Ag3Ga (Pm-3m) by HSE06 -> formation enthalpy 0.0 eV/atom